First-principles data

| formula | space group | system | theory | vacuum work function [eV] |
|---|---|---|---|---|
| cubic CaLaPdAu | F-43m, no. 216 | (110) surface plane, film thickness 12.7 Å | HSE06 | 2.66 |
| cubic Ca2PdAu | Fm-3m, no. 225 | (110) surface plane, film thickness 5.0 Å | HSE06 | 2.59 |
| BaCuGa3 | I4mm | (100) surface, 8.8 Å film | r²SCAN-L | 3.29 |
| TiTe4 | - | (110)-oriented film, ca. 14 Å thick, outermost tellurium exchanged for selenium | vdW-DF2 | 4.96 |